Compound; System; Theory; Remark; Result
gas-phase reaction Rh(EtCp)(chd) → Rh(EtCp) + chd; chd: 1,3-cyclohexadiene; optB88-vdW//PBE0-D3(BJ); not checked against measurements; molar reaction enthalpy at 298 K 342.0 kJ/mol
monoclinic HfO2; C_O center, charge -1, spin 1/2, on the O site with 4 Hf at a mean 2.20 Å, about C1 symmetry, nucleus: Hf with 6 O at 2.04 to 2.27 Å and 1 C at 2.27 Å, 2.27 Å from the atom with the most spin; DD-PBE0 on HSE06 geometries; "this charge is never the stable one; the isotropic part lacks core polarization"; "isotropic hyperfine coupling constant of ¹⁷⁷Hf 135 MHz; axial hyperfine constant b of hafnium-177 with A∥ = a + 2b 18.1 MHz"